First-principles data

We ran HSE06 on the point defect S_{O} in HfO4Zr [#7] (O site, CN = 2 Hf + 2 Zr, ⟨d⟩ = 2.19 Å, M = 1 μB (q = +5) and 0 μB (q = +4), metastable geometry for q = +4) (remark: it has rearranged away from the named sites; one charge is never the lowest (negative U); an unsure charge correction; one vibration describes it poorly; a lower structure may be missing; the host also self-traps holes; such barriers missed their lab check, and real ones can be far lower) and found that its classical hole capture barrier at charge +4 from the configuration coordinate diagram is 0.12 eV and its Eb (Marcus), hole capture, q = +4 is 0.10 eV.
We ran PBE0-D3(BJ)/SMD//B3LYP-D4 on the aqueous cleavage of the Ge-O bond of Ge(GeH3)(OH)2-OGeH3 (a cluster model of germanium's native oxide) by HF (3 further explicit waters, etchant at 1 mol/L, associative path) (remark: this method missed its lab check; the change with temperature is unreliable) and found that its log10 of the Eyring rate constant per bond (s⁻¹) at 80 °C and 1 M etchant is 2.5.
When the reaction NbBr5* → NbBr4* + Br* on Si-terminated NbSi2(10-12) precovered with 6.5 CH3 per nm² (1.53 nm² cell) is calculated with harmonic transition-state theory on r²SCAN+rVV10//rev-vdW-DF2 (remark: the same calculation in rev-vdW-DF2 missed its lab check on clean surfaces' barriers; the barrier may be far too high, as the path may not begin at the reactant's lowest pose; the surface itself rearranges; the layer rearranges into a higher form than its reference, and a lower one may exist; may include a further rebuilding of the surface; any barrier to entering the layer is left out; only an estimate, as no saddle converged; may be too fast, as any rise to the separated fragments isn't counted), the log10 γ (reaction probability per gas-phase collision with the surface, no blocking by the layer, 300 °C) is -4.9.
When Cd on In's site in bixbyite In2O3 [Ia-3] (charge 0, spin 1/2, on the In site with 6 O at a mean 2.19 Å, about C2 symmetry, nucleus: In with 6 O at 2.14 to 2.23 Å, 4.33 Å from the atom with the most spin, mean of 2 alike) is calculated with DD-PBE0 on HSE06 geometries (remark: the isotropic part lacks core polarization), the isotropic part of the ¹¹⁵In hyperfine interaction is -31.6 MHz and the axial hyperfine parameter b for indium-115 (with A∥ = a + 2b) is -0.61 MHz.